Formula, Symmetry, System, Method, Result
orthorhombic Pd2CuGe, Pmmn, at the lattice parameters of Pd2CuSn, DFT-r2SCAN, mean nearest-neighbour distance 2.715 Å; mean bond length between the Ge site and its 12 nearest neighbours 2.814 Å
monoclinic La4CuO7, C2/m, "+1.6% strain along the [100] axis, no transverse cell relaxation", DFT-r2SCAN, mean nearest-neighbour distance 2.206 Å; d_min(O–first shell) 1.918 Å; distance from O to its farthest first-shell neighbor 2.548 Å
tetragonal MoIrRu3Ni3, P-4m2, at the lattice parameters of MoIrCo3Ni3, DFT-PBEsol, mean nearest-neighbour distance 2.502 Å; mean bond length between the Ru site and its 12 nearest neighbours 2.524 Å
trigonal ZnPbSeTe, P3m1, at the lattice parameters of ZnHgSeTe, DFT-r2SCAN, mean nearest-neighbour distance 2.560 Å; mean bond length between the Pb site and its 4 nearest neighbours 2.872 Å
tetragonal MnAlSn, P4/nmm, moments alternating up-down-up-down, DFT-PBEsol, mean nearest-neighbour distance 2.619 Å
hexagonal Zr4GaSiC2, P-6m2, "(10-10) plane strained biaxially by +2.4%, remaining dimensions unchanged", DFT-r2SCAN, mean nearest-neighbour distance 2.476 Å; d_min(Zr–first shell) 2.301 Å; distance from Zr to its farthest first-shell neighbor 2.351 Å
monoclinic Cu2HgZrS2Te2, C2, "-2.25% strain along the [001] axis, no transverse cell relaxation", DFT-HSE06, mean nearest-neighbour distance 2.437 Å; d_min(S–first shell) 2.307 Å; distance from S to its farthest first-shell neighbor 2.619 Å
rhombohedral ordered Ga0.2Al0.8P0.8As0.2, R3m, at the lattice parameters of GaAl4P4Sb, DFT-r2SCAN, mean nearest-neighbour distance 2.419 Å; mean bond length between the As site and its 4 nearest neighbours 2.468 Å
rhombohedral Sc3Ti5C8, R-3m, at the lattice parameters of Sc3Ti5N8, DFT-r2SCAN, mean nearest-neighbour distance 2.139 Å; mean bond length between the C site and its 6 nearest neighbours 2.166 Å
trigonal La2O3, P-3m1, at the lattice parameters of Pu2O3, DFT-PBEsol, mean nearest-neighbour distance 2.317 Å; mean bond length between the La site and its 7 nearest neighbours 2.402 Å
monoclinic PtAgRu6, P2/m, at the lattice parameters of CoAgRu6, DFT-PBEsol, mean nearest-neighbour distance 2.606 Å; mean bond length between the Pt site and its 12 nearest neighbours 2.701 Å
orthorhombic CuGeO3, -, under +3% shear between [001] and [100], r2SCAN+D3(BJ), mean nearest-neighbour distance 1.792 Å; d_min(Cu–first shell) 1.933 Å; distance from Cu to its farthest first-shell neighbor 1.940 Å
trigonal V3S2Te4, P3m1, at the lattice parameters of Nb3S2Te4, rev-vdW-DF2, mean nearest-neighbour distance 2.620 Å; mean bond length between the V site and its 6 nearest neighbours 2.621 Å
Pd3TaTeSe7, Pm, "+2.4% uniaxial strain along [001], other dimensions held", r2SCAN+D3(BJ), mean nearest-neighbour distance 2.526 Å; d_min(Pd–first shell) 2.487 Å
Mg2PN3, Cmc21, "+2.4% uniaxial strain along [010], other dimensions held", DFT-HSE06, mean nearest-neighbour distance 1.784 Å; d_min(P–first shell) 1.618 Å; distance from P to its farthest first-shell neighbor 1.688 Å
NbW2Co4, I4mm, on the lattice of NbW2Mo4, DFT-r2SCAN, mean nearest-neighbour distance 2.722 Å; mean bond length between the Co site and its 8 nearest neighbours 2.731 Å
CaGa4O7, C2/c, "+1.5% uniaxial strain along [010], other dimensions held", DFT-r2SCAN, mean nearest-neighbour distance 1.880 Å; d_min(Ga–first shell) 1.817 Å; distance from Ga to its farthest first-shell neighbor 1.892 Å
trigonal Cs2MoI3Br3, P-3m1, "(0001) plane strained biaxially by +2%, remaining dimensions unchanged", DFT-r2SCAN, mean nearest-neighbour distance 2.952 Å; d_min(I–first shell) 2.778 Å; distance from I to its farthest first-shell neighbor 2.778 Å
La2TaNbO8, C2, "+1.6% biaxial strain in the (100) plane, other dimensions held", DFT-HSE06, mean nearest-neighbour distance 1.974 Å; d_min(O–first shell) 1.839 Å; distance from O to its farthest first-shell neighbor 1.928 Å
trigonal ordered Cs0.5Rb0.5CdSb0.5P0.5, P-3m1, at the lattice parameters of CsRbZn2SbP, DFT-PBEsol, mean nearest-neighbour distance 2.908 Å; mean bond length between the Cd site and its 3 nearest neighbours 2.543 Å
Mg4ZnSeTe4, Cm, "+2.25% biaxial strain in the (001) plane, other dimensions held", DFT-HSE06, mean nearest-neighbour distance 2.709 Å; d_min(Zn–first shell) 2.523 Å; distance from Zn to its farthest first-shell neighbor 2.733 Å
orthorhombic MgLaScO4, Aem2, at the lattice parameters of MgLaLuO4, DFT-r2SCAN, mean nearest-neighbour distance 2.029 Å; mean bond length between the Sc site and its 4 nearest neighbours 2.124 Å
tetragonal Pt4CoCuAl6, I4/mmm, "(001) plane strained biaxially by +1%, remaining dimensions unchanged", DFT-r2SCAN, mean nearest-neighbour distance 2.589 Å; d_min(Al–first shell) 2.569 Å; distance from Al to its farthest first-shell neighbor 3.078 Å
SrCaMgPAs, Cmc21, "+3.6% biaxial strain in the (100) plane, other dimensions held", DFT-HSE06, mean nearest-neighbour distance 2.803 Å; d_min(Mg–first shell) 2.581 Å; distance from Mg to its farthest first-shell neighbor 2.823 Å
α-N, Pa-3, under +0.75% shear between [001] and [110], rev-vdW-DF2, mean nearest-neighbour distance 1.111 Å; d_min(N–first shell) 1.111 Å; distance from N to its farthest first-shell neighbor 1.111 Å
Pt2Mo-type VNi2, Immm, "+3.6% biaxial strain in the (001) plane, other dimensions held", DFT-r2SCAN, mean nearest-neighbour distance 2.495 Å; d_min(Ni–first shell) 2.495 Å; distance from Ni to its farthest first-shell neighbor 2.593 Å
monoclinic K2CO3, P21/m, at the lattice parameters of Ag2CO3, DFT-PBEsol, mean nearest-neighbour distance 1.684 Å; mean bond length between the K site and its 3 nearest neighbours 2.512 Å
cubic C4H12Br4FeAs, F-43m, under +3% shear between [001] and [110], HSE06+D3, mean nearest-neighbour distance 1.411 Å; d_min(Br–first shell) 2.342 Å; distance from Br to its farthest first-shell neighbor 2.347 Å
monoclinic ordered SrMgZn0.5Hg1.5Si2, Cm, at the lattice parameters of Sr2Mg2ZnCu3Si4, DFT-r2SCAN, mean nearest-neighbour distance 2.569 Å; mean bond length between the Hg site and its 7 nearest neighbours 2.700 Å
Cd5HgS3TeSe2, Cm, "-2.4% biaxial strain in the (001) plane, other dimensions held", DFT-HSE06, mean nearest-neighbour distance 2.559 Å; d_min(Hg–first shell) 2.541 Å; distance from Hg to its farthest first-shell neighbor 2.619 Å
trigonal LaErLi2Si2, P-3m1, at the lattice parameters of LaErCu2Si2, DFT-PBEsol, mean nearest-neighbour distance 2.609 Å; mean bond length between the Li site and its 3 nearest neighbours 2.405 Å
HfZr2S3Se3, R3, "-1.5% uniaxial strain along [11-20], other dimensions held", r2SCAN+D3(BJ), mean nearest-neighbour distance 2.575 Å; d_min(Se–first shell) 2.652 Å; distance from Se to its farthest first-shell neighbor 2.689 Å